Computed values

Task: estimate the GGA-PBEsol result for As₂Ga₃P (P6₃mc).
Answer: electron band mass 0.15 m_0